unimolecular rate theory on CCSD(T)//PBE0-D3(BJ) gives gaseous CH2CHNH2 (10 Pa in a N2 background of 100 Pa) (remark: the same calculation in ωB97M-V missed its lab check on main-group rates; faster routes may be missing) an upper bound on the total one-step unimolecular decomposition rate constant, as log10(k/s⁻¹), at 100 °C of -35.3, an upper bound on the total one-step unimolecular decomposition rate constant, as log10(k/s⁻¹), at 200 °C of -24.4, an upper bound on the total one-step unimolecular decomposition rate constant, as log10(k/s⁻¹), at 300 °C of -17.3, an upper bound on the total one-step unimolecular decomposition rate constant, as log10(k/s⁻¹), at 400 °C of -12.3 and a lower bound on decomposition temperature T_dec, defined by a total one-step unimolecular rate of 0.01 s⁻¹ of 800 °C. unimolecular rate theory on PBE0-D3(BJ) predicts that gaseous NH3 (10 Pa in a N2 background of 100 Pa) (remark: the same calculation in ωB97M-V missed its lab check on main-group rates) has an upper bound on the total one-step unimolecular decomposition rate constant, as log10(k/s⁻¹), at 100 °C of -49.6, an upper bound on the total one-step unimolecular decomposition rate constant, as log10(k/s⁻¹), at 200 °C of -36.8, an upper bound on the total one-step unimolecular decomposition rate constant, as log10(k/s⁻¹), at 300 °C of -28.5 and an upper bound on the total one-step unimolecular decomposition rate constant, as log10(k/s⁻¹), at 400 °C of -22.7. unimolecular rate theory on r2SCAN-D4//PBE0-D3(BJ) predicts that gaseous SiBrCl3 (10 Pa in 100 Pa of N2) (remark: the same calculation in ωB97M-V missed its lab check on main-group rates) has an upper bound on the total one-step unimolecular decomposition rate constant, as log10(k/s⁻¹), at 100 °C of -34.7, an upper bound on the total one-step unimolecular decomposition rate constant, as log10(k/s⁻¹), at 200 °C of -24.1, an upper bound on the total one-step unimolecular decomposition rate constant, as log10(k/s⁻¹), at 300 °C of -17.4 and an upper bound on the total one-step unimolecular decomposition rate constant, as log10(k/s⁻¹), at 400 °C of -12.8. unimolecular rate theory on ωB97M(2)//PBE0-D3(BJ) gives gaseous CF2O (10 Pa in a N2 background of 100 Pa) (remark: the same calculation in ωB97M-V missed its lab check on main-group rates) an upper bound on the total one-step unimolecular decomposition rate constant, as log10(k/s⁻¹), at 100 °C of -57.2, an upper bound on the total one-step unimolecular decomposition rate constant, as log10(k/s⁻¹), at 200 °C of -42.5, an upper bound on the total one-step unimolecular decomposition rate constant, as log10(k/s⁻¹), at 300 °C of -33.0 and an upper bound on the total one-step unimolecular decomposition rate constant, as log10(k/s⁻¹), at 400 °C of -26.3. unimolecular rate theory on PBE0-D3(BJ) predicts that gaseous cyclo[C(CHCH3)CHCHCHCH] (10 Pa in a N2 background of 100 Pa) (remark: the same calculation in ωB97M-V missed its lab check on main-group rates; faster routes may be missing) has an upper bound on the total one-step unimolecular decomposition rate constant, as log10(k/s⁻¹), at 100 °C of -28.2, an upper bound on the total one-step unimolecular decomposition rate constant, as log10(k/s⁻¹), at 200 °C of -18.7, an upper bound on the total one-step unimolecular decomposition rate constant, as log10(k/s⁻¹), at 300 °C of -12.5, an upper bound on the total one-step unimolecular decomposition rate constant, as log10(k/s⁻¹), at 400 °C of -8.1 and a lower bound on decomposition temperature T_dec, defined by a total one-step unimolecular rate of 0.01 s⁻¹ of 615 °C. unimolecular rate theory on r2SCAN-D4//PBE0-D3(BJ) gives gaseous Al(CH3)F2 (10 Pa in 100 Pa of N2) (remark: the same calculation in ωB97M-V missed its lab check on main-group rates) an upper bound on the total one-step unimolecular decomposition rate constant, as log10(k/s⁻¹), at 100 °C of -28.6, an upper bound on the total one-step unimolecular decomposition rate constant, as log10(k/s⁻¹), at 200 °C of -19.0, an upper bound on the total one-step unimolecular decomposition rate constant, as log10(k/s⁻¹), at 300 °C of -12.9, an upper bound on the total one-step unimolecular decomposition rate constant, as log10(k/s⁻¹), at 400 °C of -8.8 and a lower bound on decomposition temperature T_dec, defined by a total one-step unimolecular rate of 0.01 s⁻¹ of 690 °C. unimolecular rate theory on CCSD(T)//PBE0-D3(BJ) gives gaseous Hhfac (10 Pa in 100 Pa of N2, Hhfac: hexafluoroacetylacetone (enol), hfac: hexafluoroacetylacetonate) (remark: the same calculation in ωB97M-V missed its lab check on main-group rates; faster routes may be missing) an upper bound on the total one-step unimolecular decomposition rate constant, as log10(k/s⁻¹), at 100 °C of -32.5, an upper bound on the total one-step unimolecular decomposition rate constant, as log10(k/s⁻¹), at 200 °C of -21.2, an upper bound on the total one-step unimolecular decomposition rate constant, as log10(k/s⁻¹), at 300 °C of -13.8, an upper bound on the total one-step unimolecular decomposition rate constant, as log10(k/s⁻¹), at 400 °C of -8.6 and a lower bound on decomposition temperature T_dec, defined by a total one-step unimolecular rate of 0.01 s⁻¹ of 590 °C. unimolecular rate theory on r2SCAN-D4//PBE0-D3(BJ) gives gaseous RhH(PF3)4 (10 Pa in a N2 background of 100 Pa) (remark: the same calculation in ωB97M-V missed its lab check on main-group rates) an upper bound on the total one-step unimolecular decomposition rate constant, as log10(k/s⁻¹), at 100 °C of 0.6, an upper bound on the total one-step unimolecular decomposition rate constant, as log10(k/s⁻¹), at 200 °C of 4.8, an upper bound on the total one-step unimolecular decomposition rate constant, as log10(k/s⁻¹), at 300 °C of 6.4, an upper bound on the total one-step unimolecular decomposition rate constant, as log10(k/s⁻¹), at 400 °C of 6.7 and a lower bound on decomposition temperature T_dec, defined by a total one-step unimolecular rate of 0.01 s⁻¹ of 60 °C. unimolecular rate theory on ωB97M-V//PBE0-D3(BJ) gives gaseous NbF3 (10 Pa in 100 Pa of N2) (remark: this method missed its lab check on main-group rates; a ground state's spin is unsure) an upper bound on the total one-step unimolecular decomposition rate constant, as log10(k/s⁻¹), at 100 °C of -62.7, an upper bound on the total one-step unimolecular decomposition rate constant, as log10(k/s⁻¹), at 200 °C of -46.7, an upper bound on the total one-step unimolecular decomposition rate constant, as log10(k/s⁻¹), at 300 °C of -36.3 and an upper bound on the total one-step unimolecular decomposition rate constant, as log10(k/s⁻¹), at 400 °C of -29.0. unimolecular rate theory on ωB97M(2)//PBE0-D3(BJ) gives gaseous Si2H6 (10 Pa in a N2 background of 100 Pa) (remark: the same calculation in ωB97M-V missed its lab check on main-group rates) an upper bound on the total one-step unimolecular decomposition rate constant, as log10(k/s⁻¹), at 100 °C of -14.2, an upper bound on the total one-step unimolecular decomposition rate constant, as log10(k/s⁻¹), at 200 °C of -8.0, an upper bound on the total one-step unimolecular decomposition rate constant, as log10(k/s⁻¹), at 300 °C of -4.1, an upper bound on the total one-step unimolecular decomposition rate constant, as log10(k/s⁻¹), at 400 °C of -1.5 and a lower bound on decomposition temperature T_dec, defined by a total one-step unimolecular rate of 0.01 s⁻¹ of 375 °C. unimolecular rate theory on ωB97M(2)//PBE0-D3(BJ) predicts that gaseous cyclo[C(CH2CH3)(SiCl3)CHCHCHCH] (10 Pa in 100 Pa of N2) (remark: the same calculation in ωB97M-V missed its lab check on main-group rates; faster routes may be missing) has an upper bound on the total one-step unimolecular decomposition rate constant, as log10(k/s⁻¹), at 100 °C of -21.4, an upper bound on the total one-step unimolecular decomposition rate constant, as log10(k/s⁻¹), at 200 °C of -12.4, an upper bound on the total one-step unimolecular decomposition rate constant, as log10(k/s⁻¹), at 300 °C of -6.5, an upper bound on the total one-step unimolecular decomposition rate constant, as log10(k/s⁻¹), at 400 °C of -2.4 and a lower bound on decomposition temperature T_dec, defined by a total one-step unimolecular rate of 0.01 s⁻¹ of 410 °C. unimolecular rate theory on PBE0-D3(BJ) predicts that gaseous NbOCl3 (10 Pa in a N2 background of 100 Pa) (remark: the same calculation in ωB97M-V missed its lab check on main-group rates) has an upper bound on the total one-step unimolecular decomposition rate constant, as log10(k/s⁻¹), at 100 °C of -43.5, an upper bound on the total one-step unimolecular decomposition rate constant, as log10(k/s⁻¹), at 200 °C of -31.0, an upper bound on the total one-step unimolecular decomposition rate constant, as log10(k/s⁻¹), at 300 °C of -23.0 and an upper bound on the total one-step unimolecular decomposition rate constant, as log10(k/s⁻¹), at 400 °C of -17.5.